DFT results

PBEsol on r²SCAN+rVV10 geometries predicts that a shorted capacitor of polar (Pca21) Hf0.5Zr0.5O2 (001) between Mo(110) electrodes (8 cation planes thick, ordered alloy, bcc Mo strained to fit the film, abrupt single-domain model, polarization counted from cubic fluorite, with Nb in place of all the outermost cations and 1/2 O added for each outermost cation at its top interface, at the bottom electrode) (remark: the same calculation in r2SCAN+rVV10 missed its lab check; includes any change in the interface's bonding) has a ΔφBn on switching P from pointing toward the electrode to pointing away from it of 0.20 eV.

PBEsol with a finer k-mesh on r²SCAN+rVV10 geometries predicts that a short-circuited W(110)/Hf₀.₅Zr₀.₅O₂(001)/W(110) capacitor with a polar Pca2_1 film (8 cation planes thick, ordered alloy, bcc W strained to fit the film, abrupt single-domain model, polarization counted from cubic fluorite, with W in place of all the outermost cations and 1 O added for each outermost cation at its top interface, at the bottom electrode) (remark: the same calculation in r2SCAN+rVV10 missed its lab check; includes any change in the interface's bonding) has a ΔφBn on switching P from pointing toward the electrode to pointing away from it of -0.40 eV.